First-principles data

[DFT (PBEsol)] rhenium at the Σ9 (114)[1-10] symmetric tilt grain boundary in bcc tungsten, one solute per 0.85 nm² of boundary area (remark: the same calculation in r2SCAN missed its lab check): ΔE_seg for the most stable segregation site, bulk W substitutional reference (negative = attractive) = -0.73 eV